First-principles data

At the HSE06-D3(BJ)//r2SCAN+rVV10 level, a full inhibitor layer of methanesulfonic acid (bound by MeSO3H + OH* → CH3SO3* + H2O) on amorphous Al2O3 surface with an OH density of 7.2 nm⁻² (1.11 nm² cell, 3.6 molecules per nm²) (remark: r2SCAN+rVV10 missed its lab check on layers' densities and losses; one patch of a glass that a learned potential made; the slab has a lower form) shows an average ΔE of reaction per molecule of -1.14 eV and a ΔE for re-adding the most weakly bound molecule to the layer of -0.87 eV. At the r2SCAN+rVV10 level, H2O on Si(111) terminated by one OH group per surface Si atom (coverage 0.87 per nm², intact) (remark: an idealized termination) shows a deformation energy of the substrate of 0.11 eV, a ΔE_def of the adsorbate of 0.01 eV, an interaction energy of the deformed adsorbate and surface of -0.95 eV, a nonlocal vdW term of the adsorption energy of -0.10 eV, a ΔZPE_ads of 0.12 eV and a top harmonic vibrational wavenumber of the adsorbate of 3595 cm^-1. At the ωB97M-V//r2SCAN+rVV10 level, CF2/hydroxylated m-HfO2(001), bridging OH density 7.6 nm⁻² (coverage 0.95 per nm², reacted: split into CF (on Hf and O) and F (on Hf), 1 C-F bond opened) (remark: not checked against measurements; other products may be lower) shows a ΔE_ads, reactive, from the gas phase (exothermic < 0) of -2.88 eV. According to r²SCAN, a freestanding 0.67-nm-thick (111)-oriented thin film of Ir in Fm-3m (3 atomic layers, with 7.8 Cl atoms/nm² adsorbed in an ordered layer on the top face) has a N(E_F) per atom of the conductor of 1.06 states/(eV atom). According to LAK on r2SCAN geometries, InGaZnO4 (R3m) with Hf on 11.1% of the In sites (1.4×10²¹ cm⁻³) (crystal with Ga and Zn in separate layers, periodic array of neutral dopants, at the undoped r2SCAN lattice, site symmetry m, no spin-orbit coupling) (remark: the same calculation in HSE06 missed its lab check; another form is close in energy, and other methods may prefer it) has an E_F − E_V of 3.284 eV, a blue shift of the absorption edge of 1.316 eV, an electron optical mass of 0.481 m0 and a Drude plasma frequency of 1.98 eV. According to HSE06, W in Im-3m (remark: not checked against measurements) has an areal ballistic conductance for transport normal to the (001) plane of 0.796 ×10¹⁵ S/m², an areal ballistic conductance for transport normal to the (110) plane of 0.713 ×10¹⁵ S/m², an areal ballistic conductance for transport normal to the (111) plane of 0.751 ×10¹⁵ S/m² and a direction-averaged specific Sharvin conductance of 0.753 ×10¹⁵ S/m². At the BEEF-vdW on rescaled rev-vdW-DF2 geometries level, substitutional Al at the Mo site 1.5 Å below the Si-terminated Mo3Si(110) surface (remark: the same calculation in rev-vdW-DF2 missed its lab check on pure metals) shows an Al-for-Mo substitution energy vs. solid aluminum and molybdenum of 0.53 eV and an E_segr from a like site at 4.1 Å depth to this site (negative if exothermic) of -0.19 eV. According to detailed balance with unit sticking on RPBE//rev-vdW-DF2, PH3 on the Ru/Si-terminated CsCl-type RuSi(110) surface (remark: the same calculation in rev-vdW-DF2 missed its lab check on binding energies; some starts fell apart, so it may be short-lived) has a log10 of the thermal desorption rate constant k_des in s⁻¹ at 200 °C of 6.9, a log10 of the thermal desorption rate constant k_des in s⁻¹ at 300 °C of 8.3 and a log10 of the thermal desorption rate constant k_des in s⁻¹ at 400 °C of 9.3. According to LAK on r2SCAN geometries, an O atom (bonded to 4 In; to 3 In without the defect; 3.67 Å from the defect) at an O vacancy holding one H (charge -1; as H on metal; the missing O was bonded to 1 In and 2 Ga; nearest metals Ga at 1.8 Å, In at 2.0 Å, Ga at 2.7 Å, Ga at 3.0 Å and Ga at 3.5 Å) in amorphous InGaO_x (In/Ga = 3/1) (remark: such values missed their lab check; a learned potential made the glass; it may ionize in a larger cell; metals trap two of the electrons, and in HSE06 such forms are almost never as stable as charge +1) has a ¹⁷O QCC (C_Q) of -2.24 MHz. According to harmonic transition-state theory on r2SCAN+rVV10//rev-vdW-DF2, splitting of SiH3CH2CHCH2* into CH2CHCH2* + SiH3* on the mixed nickel/silicon-terminated NiSi(111) surface (remark: the same calculation in rev-vdW-DF2 missed its lab check on barriers; a much lower path may exist) has a log10(k_f/s⁻¹) at 200 °C of -4.0, a log10(k_f/s⁻¹) at 300 °C of -0.9, a log10(k_f/s⁻¹) at 400 °C of 1.3, a 300 °C reverse rate constant per site at unit coverages, log10(k/s⁻¹) of -11.4 and a reactive sticking coefficient at 300 °C (log10) of -2.7. At the RPBE//rev-vdW-DF2 level, Ru(cymene)(chd) adsorbed on Ru(0001) precovered with 5.7 NH per nm² (1.59 nm² cell, chd: 1,3-cyclohexadiene, cymene: p-cymene) (remark: the same calculation in rev-vdW-DF2 missed its lab check on clean surfaces; it binds differently on the clean surface) shows a change in E_ads with respect to the pristine surface (positive = less strongly bound) of -0.61 eV. At the HSE06 level, a B atom occupying a Mg lattice site (BMg) in MgO in Fm-3m (in its lowest form at each charge) (remark: not checked against measurements) shows a hydrostatic strain-induced shift in formation energy for charge state q = +1 at ΔV/V = -1.5%, with E_F at the valence band maximum of 51 meV, a hydrostatic strain-induced shift in formation energy for charge state q = +1 at ΔV/V = +1.5%, with E_F at the valence band maximum of -58 meV, a ΔE_f at -2% biaxial strain in the (001) plane, lowest-energy defect orientation, q = +1, E_F = E_VBM of 111 meV, a ΔE_f at +2% biaxial strain in the (001) plane, lowest-energy defect orientation, q = +1, E_F = E_VBM of -113 meV, a change in defect formation energy at -1% strain under uniaxial stress along [110] for charge state +1, most favorable orientation, Fermi level at the VBM of 31 meV and a change in defect formation energy at +1% strain under uniaxial stress along [110] for charge state +1, most favorable orientation, Fermi level at the VBM of -4 meV. According to a collision-limit estimate on PBE0-D3(BJ) with Lindemann falloff, the gas-phase reaction PhEt → cyclo[C(CH2)CHCHCHCHCH] + CH3 (PhEt: ethylbenzene) (remark: not checked against measurements) has a log10(k_max / s⁻¹) at 300 °C in 100 Pa N2, with k_max an upper bound on the rate constant of -10.2. At the PBEsol + transition-state theory with r2SCAN vibrations level, the Ta atom adsorbed on Si-terminated C40-TaSi2(10-10) (top atoms shifted to the lowest form found in the cut's own cell) (remark: the same calculation in r2SCAN missed its lab check on pure metals' adatoms; its lowest form is Ta on Si's site plus Si adatom; a lower path may exist; this form of the face wouldn't be stable in equilibrium) shows a lg D_defect (D in cm²/s, 300 °C, ⊥ [010]) of -21.0, a log10 of the mass-transfer surface diffusivity δ_s·D_s in cm^3/s across [010] at 100 °C, stoichiometric composition of -59.9, a log10 of the mass-transfer surface diffusivity δ_s·D_s in cm^3/s across [010] at 300 °C, stoichiometric composition of -42.2 and a log10 of the mass-transfer surface diffusivity δ_s·D_s in cm^3/s across [010] at 400 °C, stoichiometric composition of -37.3. According to HSE06, a Cu interstitial defect (Cu_i) in low quartz (SiO2) (net spin 1 μB at charge +2 and 0 μB at charge +1, in a metastable form at charge +1) has a (+/2+) CTL above the VBM of 1.44 eV and a (+/2+) CTL below the CBM of 6.39 eV. At the ωB97X-D3(BJ) level, gaseous BMeCl2⁺ (doublet, cation of: dichloro(methyl)borane) shows a distance between the boron and carbon atoms of 1.809 Å, a shortest centre–ligand B–Cl bond distance of 1.667 Å, a max. central atom-ligand distance d(B-Cl) of 1.680 Å, a minimum bond angle θ(C–B–Cl) of 105 °, a largest C–B–Cl bond angle of 117 ° and a chlorine–boron–chlorine angle of 138 °.